Computed values

PBE predicts that monoclinic SnSi11 (Cm) (remark: doubtful: the gap is so narrow that the bands may be inverted) has a hole mass (harmonic mean over directions) of 0.214 m_e.

PBE+D3(BJ) predicts that trigonal Al4TeSe2S (P3) (-1% biaxial strain in the (0001) plane) has a hole mass (harmonic mean over directions) of 0.473 m_e, an energy relative to the unstrained cell of 1.783 meV/atom and a mean in-plane stress, positive in tension of -1.114 GPa.

rev-vdW-DF2 predicts that orthorhombic Ge2SSe (Pmn21) has a hole mass (harmonic mean over directions) of 0.319 m_e.

r2SCAN predicts that Ta3NbN4O4 (Cm) (-2% biaxial strain in the (100) plane) (remark: doubtful) has a hole mass (harmonic mean over directions) of 1.151 m_e and an energy relative to the unstrained cell of 12.22 meV/atom.

PBE gives tetragonal Sr2AlTaO6 (strontium aluminum tantalate) (P4/mmm) (+2.4% shear strain between [001] and [100]) (remark: doubtful) a hole mass (harmonic mean over directions) of 1.266 m_e.

LDA gives monoclinic ZnSnGe2O4 (Cm) a hole mass (harmonic mean over directions) of 1.469 m_e.

rev-vdW-DF2 gives rhombohedral Li4TaBiNb2O12 (R3) (+3% uniaxial strain along [0001]) (remark: doubtful) a hole mass (harmonic mean over directions) of 2.013 m_e.

PBE gives cubic K8Te3Se (Pm-3m) (remark: doubtful) a hole mass (harmonic mean over directions) of 7.274 m_e.

PBE gives Ga3AlP4 (Amm2) a hole mass (harmonic mean over directions) of 0.231 m_e.

r2SCAN predicts that trigonal InAlN2 (P3m1) (-3% uniaxial strain along [0001]) has a hole mass (harmonic mean over directions) of 0.590 m_e.

r2SCAN predicts that tetragonal Ba2SrZr3O9 (P4/mmm) (remark: doubtful) has a hole mass (harmonic mean over directions) of 1.335 m_e.

BLYP gives monoclinic Zr2HfGeO8 (Cm) (remark: doubtful) a hole mass (harmonic mean over directions) of 6.258 m_e.